DFT results

rev-vdW-DF2 run on reaction Ir(CH2CHCHCH2)(Cp)* → Ir(CH2CHCHCH2)* + (Cp)* on Ir(111) precovered with 7.4 O per nm², cell cross-section 1.61 nm^2 (remark: DFT didn't follow the whole path) finished: Ir-C distance in the transition state (breaking bond) = 2.13 Å, magnitude of the transition state's imaginary frequency (rigid slab) = 103 cm-1, net Bader charge on the adsorbate in the transition state = 0.76 e, zero-point correction to the forward barrier = 0.01 eV